Relaxed structures from a DFT study of BH2 adsorbed on Rh(111) precovered with 2.5 Me-amd per nm²

They can include metastable forms and reference structures, such as a clean host or a free molecule. Learned potentials proposed many of the starting structures, and made any amorphous part.

A slab (BC16H38N8Rh100), relaxed in rev-vdW-DF2 with the first 50 atoms held:
163
Lattice="13.4753 0 0 -6.7377 11.67 0 0 0 25" pbc="T T F"
Rh 0 1.556 6
Rh 2.695 1.556 6
Rh 5.39 1.556 6
Rh 8.085 1.556 6
Rh 10.78 1.556 6
Rh -1.347 3.89 6
Rh 1.348 3.89 6
Rh 4.043 3.89 6
Rh 6.738 3.89 6
Rh 9.433 3.89 6
Rh -2.695 6.224 6
Rh 0 6.224 6
Rh 2.695 6.224 6
Rh 5.39 6.224 6
Rh 8.085 6.224 6
Rh -4.043 8.558 6
Rh -1.347 8.558 6
Rh 1.348 8.558 6
Rh 4.043 8.558 6
Rh 6.738 8.558 6
Rh -5.39 10.892 6
Rh -2.695 10.892 6
Rh 0 10.892 6
Rh 2.695 10.892 6
Rh 5.39 10.892 6
Rh 1.348 0.778 8.2
Rh 4.043 0.778 8.2
Rh 6.738 0.778 8.2
Rh 9.433 0.778 8.2
Rh 12.128 0.778 8.2
Rh 0 3.112 8.2
Rh 2.695 3.112 8.2
Rh 5.39 3.112 8.2
Rh 8.085 3.112 8.2
Rh 10.78 3.112 8.2
Rh -1.347 5.446 8.2
Rh 1.348 5.446 8.2
Rh 4.043 5.446 8.2
Rh 6.738 5.446 8.2
Rh 9.433 5.446 8.2
Rh -2.695 7.78 8.2
Rh 0 7.78 8.2
Rh 2.695 7.78 8.2
Rh 5.39 7.78 8.2
Rh 8.085 7.78 8.2
Rh -4.043 10.114 8.2
Rh -1.347 10.114 8.2
Rh 1.348 10.114 8.2
Rh 4.043 10.114 8.2
Rh 6.738 10.114 8.2
Rh 8.095 -0.001 10.341
Rh -0.008 4.666 10.344
Rh 5.397 4.667 10.348
Rh -5.389 9.339 10.34
Rh -0.002 0.004 10.371
Rh 5.397 0.001 10.374
Rh -1.34 2.333 10.375
Rh 1.341 2.323 10.377
Rh 4.055 2.329 10.375
Rh 6.734 2.333 10.381
Rh 9.438 2.326 10.355
Rh 2.692 4.68 10.372
Rh 8.09 4.675 10.399
Rh 10.77 4.673 10.398
Rh -4.041 7.001 10.372
Rh -1.364 6.997 10.375
Rh 1.345 7.001 10.374
Rh 4.032 6.997 10.377
Rh 6.753 6.997 10.375
Rh 0.011 9.328 10.372
Rh 2.682 9.329 10.372
Rh 5.386 9.348 10.379
Rh -2.69 9.353 10.372
Rh -4.029 11.665 10.368
Rh 4.049 11.658 10.371
Rh 2.68 1.573 12.504
Rh -1.327 3.899 12.511
Rh 1.34 3.894 12.504
Rh 4.034 3.897 12.506
Rh 6.709 3.901 12.517
Rh -0.017 6.216 12.504
Rh 5.393 6.228 12.509
Rh -4.044 8.585 12.501
Rh -1.349 8.563 12.501
Rh 4.067 8.565 12.506
Rh 6.746 8.569 12.504
Rh -5.379 10.884 12.498
Rh 0.021 10.89 12.505
Rh 2.687 10.882 12.507
Rh 8.055 1.521 12.588
Rh 10.783 1.542 12.579
Rh -0.009 1.555 12.643
Rh 9.424 3.883 12.608
Rh -2.697 6.23 12.646
Rh 1.354 8.55 12.643
Rh -2.696 10.904 12.644
Rh 5.393 10.901 12.645
Rh 5.377 1.556 12.652
Rh 2.694 6.235 12.653
Rh 8.094 6.24 12.657
B 9.424 2.281 13.994
H 9.388 3.705 14.252
N -0.023 1.367 14.679
N 5.267 1.407 14.692
N -2.84 6.291 14.687
N 2.585 6.392 14.697
N 8.301 6.36 14.693
N 1.428 8.418 14.686
N -2.648 11.062 14.685
N 5.478 11.06 14.682
H 0.777 3.292 14.818
H 6.038 3.346 14.817
H 3.363 4.454 14.818
H -0.777 5.944 14.763
H 6.219 6.232 14.808
H -3.978 9.45 14.79
H 4.065 9.526 14.807
H 0.106 10.034 14.793
H 9.458 1.898 15.148
C 12.922 0.325 15.326
C 4.739 0.363 15.338
C 9.473 6.376 15.341
C 2.065 7.442 15.342
C 0.677 2.39 15.446
C 0.821 9.505 15.447
C 5.898 2.468 15.471
C 3.18 5.315 15.483
C -1.604 6.184 15.455
C 7.076 6.397 15.483
C -3.292 10.003 15.455
C 4.79 10.038 15.462
H 1.702 2.073 15.724
H 6.899 2.176 15.838
H 5.483 9.265 15.847
H 1.567 10.251 15.784
H 4.152 5.601 15.926
H -2.561 9.271 15.851
H -1.337 7.134 15.957
H 6.92 7.38 15.968
H -1.648 5.374 16.206
H 5.271 2.786 16.324
H 2.508 4.973 16.292
H 7.054 5.608 16.257
H 0.257 9.136 16.323
H -3.895 10.401 16.292
H 4.228 10.474 16.308
H 0.124 2.68 16.357
C 13.132 0.199 16.821
C 4.891 0.28 16.844
C 2.208 7.531 16.848
C 9.465 6.487 16.85
H 0.637 0.596 17.11
H 6.347 10.822 17.14
H 5.853 0.7 17.16
H -3.049 6.836 17.238
H 3.129 7.041 17.185
H 8.689 7.188 17.185
H 2.239 8.574 17.181
H -1.895 10.913 17.192
H 9.246 5.51 17.313
H 4.096 0.846 17.359
H 12.365 0.758 17.382
H 1.363 7.039 17.36

A slab (BC16H38N8Rh100), relaxed in rev-vdW-DF2 with the first 50 atoms held:
163
Lattice="13.4753 0 0 -6.7377 11.67 0 0 0 25" pbc="T T F"
Rh 0 1.556 6
Rh 2.695 1.556 6
Rh 5.39 1.556 6
Rh 8.085 1.556 6
Rh 10.78 1.556 6
Rh -1.347 3.89 6
Rh 1.348 3.89 6
Rh 4.043 3.89 6
Rh 6.738 3.89 6
Rh 9.433 3.89 6
Rh -2.695 6.224 6
Rh 0 6.224 6
Rh 2.695 6.224 6
Rh 5.39 6.224 6
Rh 8.085 6.224 6
Rh -4.043 8.558 6
Rh -1.347 8.558 6
Rh 1.348 8.558 6
Rh 4.043 8.558 6
Rh 6.738 8.558 6
Rh -5.39 10.892 6
Rh -2.695 10.892 6
Rh 0 10.892 6
Rh 2.695 10.892 6
Rh 5.39 10.892 6
Rh 1.348 0.778 8.2
Rh 4.043 0.778 8.2
Rh 6.738 0.778 8.2
Rh 9.433 0.778 8.2
Rh 12.128 0.778 8.2
Rh 0 3.112 8.2
Rh 2.695 3.112 8.2
Rh 5.39 3.112 8.2
Rh 8.085 3.112 8.2
Rh 10.78 3.112 8.2
Rh -1.347 5.446 8.2
Rh 1.348 5.446 8.2
Rh 4.043 5.446 8.2
Rh 6.738 5.446 8.2
Rh 9.433 5.446 8.2
Rh -2.695 7.78 8.2
Rh 0 7.78 8.2
Rh 2.695 7.78 8.2
Rh 5.39 7.78 8.2
Rh 8.085 7.78 8.2
Rh -4.043 10.114 8.2
Rh -1.347 10.114 8.2
Rh 1.348 10.114 8.2
Rh 4.043 10.114 8.2
Rh 6.738 10.114 8.2
Rh 9.434 2.337 10.347
Rh 0.002 9.332 10.34
Rh 8.082 9.336 10.34
Rh 2.696 0.002 10.375
Rh 5.378 0 10.38
Rh 10.782 0.003 10.373
Rh -1.348 2.349 10.373
Rh 1.36 2.324 10.372
Rh 4.035 2.334 10.395
Rh 6.722 2.339 10.363
Rh 10.773 4.646 10.414
Rh 0.001 4.659 10.376
Rh 2.705 4.66 10.364
Rh 5.417 4.664 10.387
Rh 8.085 4.674 10.371
Rh -4.035 6.998 10.363
Rh -1.338 6.985 10.374
Rh 1.337 6.985 10.379
Rh 4.043 6.999 10.351
Rh 6.754 6.992 10.365
Rh -2.695 9.349 10.365
Rh 2.694 9.345 10.376
Rh 5.387 9.347 10.372
Rh 1.365 11.661 10.367
Rh 6.724 11.666 10.369
Rh 5.413 1.54 12.517
Rh 8.081 1.518 12.471
Rh -0.005 1.552 12.497
Rh 10.781 1.572 12.499
Rh 1.353 3.885 12.5
Rh 2.685 6.233 12.514
Rh -2.7 6.256 12.514
Rh 4.037 8.524 12.521
Rh -4.041 8.578 12.493
Rh -1.345 8.562 12.503
Rh 1.343 8.555 12.507
Rh 6.722 8.557 12.505
Rh -5.412 10.876 12.498
Rh 0.004 10.879 12.502
Rh -1.353 3.897 12.647
Rh 4.024 3.873 12.605
Rh 9.408 3.897 12.603
Rh -0.008 6.222 12.65
Rh 5.373 6.273 12.589
Rh 8.106 6.281 12.608
Rh 5.382 10.888 12.637
Rh 2.694 1.534 12.652
Rh 6.777 3.9 12.725
Rh -2.693 10.896 12.652
Rh 2.708 10.876 12.656
B 5.294 4.742 14.016
H 4.044 3.986 14.237
N 8.168 3.862 14.447
H 8.244 1.744 14.529
N 8.245 6.173 14.641
N 2.722 1.347 14.693
N -1.219 4.013 14.688
N -0.093 6.054 14.688
N 2.907 10.878 14.702
N 5.241 10.889 14.682
N -2.805 11.023 14.696
H 11.036 2.32 14.794
H 1.381 2.944 14.811
H 0.633 8.006 14.81
H 8.569 8.232 14.765
H -1.986 9.102 14.807
H 0.835 10.644 14.803
H -6.153 10.668 14.758
C 8.081 2.609 15.207
H 5.516 4.976 15.189
C 8.203 5 15.228
C 3.383 0.385 15.345
C -0.578 4.992 15.337
C 4.081 10.904 15.345
C 8.329 7.391 15.437
C 6.481 10.848 15.449
C 2.067 2.391 15.473
C 11.698 2.907 15.454
C 0.536 7.12 15.459
C -2.187 9.956 15.477
C 1.687 10.755 15.494
H 7.083 2.479 15.663
H -0.996 2.216 15.824
H 1.558 6.848 15.789
H 2.786 3.127 15.883
H 7.361 7.618 15.92
H -1.221 10.262 15.921
H -0.05 0.136 15.964
H 8.863 2.534 15.982
H 1.488 11.648 16.116
H 9.124 7.331 16.201
H 1.706 9.867 16.152
H 6.483 10.033 16.197
H 1.472 1.973 16.305
H 11.096 3.255 16.314
H -0.066 7.414 16.339
H -2.851 9.595 16.283
C 8.181 4.874 16.729
C -0.387 4.898 16.837
C 3.508 0.469 16.853
C 4.104 10.933 16.859
H 7.42 4.148 17.044
H 9.154 4.521 17.113
H 0.576 5.331 17.134
H 3.561 1.513 17.182
H -0.409 3.859 17.18
H 7.953 5.83 17.208
H 4.953 11.519 17.23
H -2.329 11.627 17.206
H 4.201 9.912 17.266
H 3.187 11.367 17.27
H 2.64 0.005 17.353
H -1.178 5.448 17.376

A slab (BC16H38N8Rh100), relaxed in rev-vdW-DF2 with the first 50 atoms held:
163
Lattice="13.4753 0 0 -6.7377 11.67 0 0 0 25" pbc="T T F"
Rh 0 1.556 6
Rh 2.695 1.556 6
Rh 5.39 1.556 6
Rh 8.085 1.556 6
Rh 10.78 1.556 6
Rh -1.347 3.89 6
Rh 1.348 3.89 6
Rh 4.043 3.89 6
Rh 6.738 3.89 6
Rh 9.433 3.89 6
Rh -2.695 6.224 6
Rh 0 6.224 6
Rh 2.695 6.224 6
Rh 5.39 6.224 6
Rh 8.085 6.224 6
Rh -4.043 8.558 6
Rh -1.347 8.558 6
Rh 1.348 8.558 6
Rh 4.043 8.558 6
Rh 6.738 8.558 6
Rh -5.39 10.892 6
Rh -2.695 10.892 6
Rh 0 10.892 6
Rh 2.695 10.892 6
Rh 5.39 10.892 6
Rh 1.348 0.778 8.2
Rh 4.043 0.778 8.2
Rh 6.738 0.778 8.2
Rh 9.433 0.778 8.2
Rh 12.128 0.778 8.2
Rh 0 3.112 8.2
Rh 2.695 3.112 8.2
Rh 5.39 3.112 8.2
Rh 8.085 3.112 8.2
Rh 10.78 3.112 8.2
Rh -1.347 5.446 8.2
Rh 1.348 5.446 8.2
Rh 4.043 5.446 8.2
Rh 6.738 5.446 8.2
Rh 9.433 5.446 8.2
Rh -2.695 7.78 8.2
Rh 0 7.78 8.2
Rh 2.695 7.78 8.2
Rh 5.39 7.78 8.2
Rh 8.085 7.78 8.2
Rh -4.043 10.114 8.2
Rh -1.347 10.114 8.2
Rh 1.348 10.114 8.2
Rh 4.043 10.114 8.2
Rh 6.738 10.114 8.2
Rh 5.393 0.001 10.344
Rh 2.695 4.668 10.341
Rh 10.768 4.671 10.344
Rh 5.397 9.334 10.346
Rh 10.785 0.002 10.37
Rh 1.356 2.325 10.372
Rh 4.028 2.326 10.373
Rh 9.448 2.333 10.373
Rh 12.124 2.326 10.377
Rh 6.74 2.351 10.378
Rh -0.007 4.682 10.374
Rh 5.391 4.665 10.373
Rh 8.073 4.669 10.395
Rh -4.037 7.008 10.353
Rh -1.351 7.01 10.383
Rh 1.337 6.999 10.375
Rh 4.056 6.993 10.374
Rh 6.734 6.993 10.396
Rh -5.388 9.34 10.379
Rh -2.678 9.323 10.372
Rh -0.008 9.33 10.37
Rh 2.693 9.349 10.377
Rh -6.724 11.66 10.371
Rh -4.04 11.662 10.375
Rh 1.364 11.664 10.37
Rh 5.384 1.542 12.508
Rh -0.014 1.569 12.505
Rh 8.057 1.558 12.505
Rh -1.36 3.898 12.51
Rh 1.342 3.892 12.504
Rh 4.013 3.879 12.501
Rh 9.438 3.874 12.509
Rh 2.693 6.218 12.504
Rh 1.379 8.569 12.502
Rh 4.048 8.557 12.507
Rh 6.719 8.573 12.515
Rh -2.674 10.885 12.507
Rh -0.001 10.91 12.509
Rh 5.399 10.884 12.5
Rh 2.682 1.55 12.648
Rh 10.778 1.556 12.641
Rh 6.725 3.884 12.645
Rh -2.679 6.195 12.583
Rh 0.005 6.238 12.646
Rh 8.081 6.223 12.6
Rh -4.035 8.59 12.574
Rh -1.313 8.569 12.643
Rh -5.393 10.899 12.645
Rh 5.379 6.209 12.656
Rh 2.701 10.903 12.651
B -4.02 7.019 13.98
H 8.207 6.327 14.24
N 2.608 1.395 14.685
N 10.753 1.388 14.679
N 6.617 3.995 14.686
N 5.385 5.978 14.693
N -0.045 6.421 14.688
N -1.156 8.472 14.681
N -5.352 11.077 14.688
N 2.788 11.076 14.69
H 8.035 2.458 14.776
H 3.439 3.31 14.813
H 11.539 3.321 14.822
H 0.695 4.469 14.815
H 4.533 7.881 14.818
H 1.398 9.523 14.822
H 6.731 9.524 14.8
H -2.506 10.062 14.796
H -3.69 7.199 15.137
C 10.233 0.343 15.33
C 2.068 0.357 15.336
C 5.947 4.949 15.339
C -0.532 7.486 15.333
C 11.468 2.408 15.438
C -1.777 9.548 15.446
C 3.289 2.427 15.458
C 7.346 2.991 15.454
C 0.571 5.352 15.465
C 4.735 7.021 15.479
C 7.453 10.036 15.46
C 2.109 10.052 15.476
H -0.971 2.095 15.68
H 4.29 2.096 15.798
H 1.579 5.628 15.834
H -5.317 9.266 15.826
H -1.041 10.307 15.777
H 6.674 2.229 15.895
H 3.76 6.691 15.888
H 2.808 9.295 15.881
H 2.7 2.751 16.335
H 7.959 3.444 16.254
H -0.056 5.048 16.323
H 5.372 7.377 16.309
H -2.332 9.168 16.322
H 1.533 10.489 16.313
H 6.883 10.451 16.312
H 10.943 2.682 16.37
C 10.457 0.219 16.824
C 2.249 0.26 16.837
C 5.819 4.873 16.846
C -0.358 7.579 16.835
H 3.244 0.62 17.129
H 11.449 0.597 17.099
H 0.591 7.125 17.146
H 3.654 10.845 17.149
H 5.928 3.845 17.205
H 4.84 5.245 17.173
H -0.359 8.622 17.171
H -4.589 10.897 17.185
H 6.59 5.488 17.34
H 9.71 0.798 17.394
H 1.506 0.873 17.374
H -1.171 7.052 17.362

A slab (BC16H38N8Rh100), relaxed in rev-vdW-DF2 with the first 50 atoms held:
163
Lattice="13.4753 0 0 -6.7377 11.67 0 0 0 25" pbc="T T F"
Rh 0 1.556 6
Rh 2.695 1.556 6
Rh 5.39 1.556 6
Rh 8.085 1.556 6
Rh 10.78 1.556 6
Rh -1.347 3.89 6
Rh 1.348 3.89 6
Rh 4.043 3.89 6
Rh 6.738 3.89 6
Rh 9.433 3.89 6
Rh -2.695 6.224 6
Rh 0 6.224 6
Rh 2.695 6.224 6
Rh 5.39 6.224 6
Rh 8.085 6.224 6
Rh -4.043 8.558 6
Rh -1.347 8.558 6
Rh 1.348 8.558 6
Rh 4.043 8.558 6
Rh 6.738 8.558 6
Rh -5.39 10.892 6
Rh -2.695 10.892 6
Rh 0 10.892 6
Rh 2.695 10.892 6
Rh 5.39 10.892 6
Rh 1.348 0.778 8.2
Rh 4.043 0.778 8.2
Rh 6.738 0.778 8.2
Rh 9.433 0.778 8.2
Rh 12.128 0.778 8.2
Rh 0 3.112 8.2
Rh 2.695 3.112 8.2
Rh 5.39 3.112 8.2
Rh 8.085 3.112 8.2
Rh 10.78 3.112 8.2
Rh -1.347 5.446 8.2
Rh 1.348 5.446 8.2
Rh 4.043 5.446 8.2
Rh 6.738 5.446 8.2
Rh 9.433 5.446 8.2
Rh -2.695 7.78 8.2
Rh 0 7.78 8.2
Rh 2.695 7.78 8.2
Rh 5.39 7.78 8.2
Rh 8.085 7.78 8.2
Rh -4.043 10.114 8.2
Rh -1.347 10.114 8.2
Rh 1.348 10.114 8.2
Rh 4.043 10.114 8.2
Rh 6.738 10.114 8.2
Rh 0.005 4.67 10.34
Rh 8.081 4.667 10.348
Rh -4.04 11.667 10.339
Rh 5.392 0.017 10.369
Rh 8.076 0.023 10.388
Rh -1.337 2.322 10.377
Rh 1.336 2.328 10.367
Rh 4.046 2.342 10.362
Rh 6.735 2.329 10.37
Rh 9.436 2.319 10.36
Rh -2.694 4.682 10.367
Rh 2.705 4.681 10.377
Rh 5.413 4.67 10.415
Rh -1.355 6.997 10.377
Rh 1.37 7.002 10.375
Rh 4.051 7.008 10.374
Rh 6.726 6.994 10.372
Rh 9.433 6.999 10.375
Rh -5.379 9.324 10.367
Rh -2.704 9.328 10.372
Rh 0.003 9.336 10.351
Rh 2.697 9.346 10.366
Rh 5.391 9.352 10.374
Rh 4.047 11.663 10.394
Rh 6.737 11.666 10.378
Rh 2.679 1.549 12.492
Rh 10.782 1.588 12.514
Rh -1.338 3.901 12.504
Rh 1.344 3.889 12.508
Rh 4.018 3.869 12.513
Rh 9.466 3.906 12.47
Rh 0.006 6.22 12.505
Rh 8.071 6.219 12.5
Rh 1.343 8.542 12.516
Rh -1.316 8.571 12.521
Rh 4.043 8.566 12.504
Rh 6.741 8.557 12.493
Rh -5.364 10.883 12.494
Rh -2.689 10.877 12.508
Rh 5.334 1.543 12.609
Rh 6.74 3.863 12.606
Rh 2.702 6.218 12.644
Rh 5.389 6.216 12.643
Rh -4.033 8.55 12.642
Rh -0.035 10.851 12.591
Rh 2.715 10.884 12.602
Rh 5.409 10.905 12.647
Rh -0.006 1.558 12.654
Rh 8.062 1.59 12.722
Rh -2.688 6.243 12.651
B 1.329 11.556 14.015
H 2.608 10.858 14.236
N 7.39 2.826 14.449
H 9.166 3.978 14.528
N 5.358 1.725 14.642
N -0.066 1.401 14.696
N 2.892 6.234 14.684
N 5.222 6.284 14.684
N -2.787 6.411 14.697
N -3.98 8.416 14.688
N 5.549 11.026 14.69
H 3.425 0.943 14.77
H 1.197 3.064 14.81
H -1.881 4.532 14.829
H 0.842 5.88 14.807
H 7.299 6.074 14.791
H 4.84 9.064 14.804
H -5.26 10.07 14.771
C 6.392 2.28 15.229
C 8.517 3.383 15.206
H 1.015 11.636 15.187
C 12.789 0.409 15.344
C 4.054 6.349 15.333
C -3.332 7.449 15.344
C 4.266 1.183 15.442
C -4.614 9.486 15.45
C 0.55 2.468 15.477
C -2.12 5.383 15.489
C 1.654 6.248 15.454
C 6.459 6.354 15.45
C 4.98 9.932 15.47
H 9.145 2.589 15.646
H 1.375 7.271 15.776
H 6.667 7.377 15.819
H 4.568 0.245 15.943
H -0.196 3.157 15.915
H -1.169 5.74 15.925
H -3.875 10.185 15.885
H 3.987 10.184 15.89
H 8.187 4.083 15.993
H 3.905 1.907 16.193
H 1.188 2.071 16.289
H -2.759 5.006 16.309
H 1.703 5.587 16.339
H 6.459 5.659 16.311
H 8.217 9.096 16.259
H 5.649 9.622 16.293
C 6.515 2.32 16.73
C 4.038 6.564 16.833
C 12.652 0.475 16.851
C -3.2 7.516 16.851
H 7.526 2.028 17.042
H 6.33 3.336 17.117
H 3.185 7.188 17.126
H -0.843 1.513 17.202
H 5.805 1.639 17.208
H 4.952 7.06 17.176
H -2.198 7.196 17.165
H -3.363 8.528 17.23
H 4.991 11.657 17.183
H -3.927 6.847 17.343
H 3.95 5.606 17.374
H -6.717 11.639 17.352
